DFT results

orthorhombic Pt2NiCoFe4 (Pmmm, orthorhombic), 1 + 1 superlattice by EAM (force field) -> bulk modulus 168 GPa
trigonal ordered AlAs0.5P0.5 (P3m1, trigonal), 1 + 1 superlattice by PBE -> hole mass (harmonic mean over directions) 0.326 m_e
LaTaO4 (C2/c) by SevenNet-0 (machine-learned potential) -> energy of formation -3.3 eV/atom
trigonal AlBN2 (P3m1, trigonal) by RPBE -> hole mass (harmonic mean over directions) 0.806 m_e